Computed values

crystal  system  method  remark  result
a-In-Ga-O (cation ratio In:Ga = 1:1)  O atom (bonded to 3 In and 1 Ga; 3.77 Å from the defect) at an O vacancy holding one H (charge +1; as H on metal; the missing O was bonded to 2 In and 2 Ga; nearest metals Ga at 1.6 Å, In at 2.2 Å, In at 2.3 Å, Ga at 2.6 Å and Ga at 3.6 Å)  r²SCAN  not checked against measurements; a learned potential made the glass; without the cell's charged background, about 0.2 eV higher per unit of positive charge; with the core hole its sign may differ  O 1s binding energy shift in the initial-state approximation, relative to the O mean in the pristine film 0.03 eV; ΔEB(O 1s, initial state) with respect to the same site in the defect-free cell -0.01 eV
amorphous SiO2 with 4.1 OH per nm²  Ti atom (in I2Ti; bonded to 2 I, and to 2 O of the surface) of the adsorbed product of the step O-H* + O-TiI3* → (O)2TiI2* + HI (earlier: TiI4 binds at O-H and loses I as HI), coverage 0.69 per nm²  PBEsol ΔSCF on r²SCAN+rVV10 geometries  not checked against measurements; one small patch, and a learned potential made the glass; the surface is metastable, as it has a lower form; the product may have lower forms; less sure for a transition metal in a compound  core-level Ti 2p3/2 binding-energy shift (relative to Ti bonded to 4 I in gaseous titanium tetraiodide) 0.15 eV
Mo(110) with no preadsorbed species  band of the symmetric Mo-C stretch of CH2 bonded to C and two Mo (mixed with the skeletal bend at CH2 bonded to C and three Mo; one mode per cell) at the reacting site after the step Et* → CH2=CH2* + H* (earlier: Et is adsorbed alone), cell covering 1.1 square nanometres  GGA-PBEsol  such values missed their lab check in r2SCAN+rVV10; the product may have lower forms  harmonic wavenumber 492 1/cm
Pca2₁ ZrO2  (101) film at 0% in-plane biaxial strain, single-domain switching, cross-plane oxygen motion through Pbcm  GGA-PBEsol  not checked against measurements  ΔEsw (switching barrier) 140.6 meV per formula unit; switched charge density along c divided by two (Ps) 66.2 μC/cm²